Computed values

Within DD-RSH-CAM, W(Ga) in cubic Al3 Ga1 P4 in P-43m (ordered alloy) is found to have a nearest-neighbour distance dNN of W (neighbour: P), charge +1 of 2.37 Å, a displacement of W from the lattice site in charge state +1 of 0.01 Å, a nearest-neighbour distance dNN of W (neighbour: P), charge 0 of 2.39 Å, a displacement of W from the lattice site in charge state 0 of 0.07 Å, a nearest-neighbour distance dNN of W (neighbour: P), charge -1 of 2.43 Å and a displacement of W from the lattice site in charge state -1 of 0.01 Å.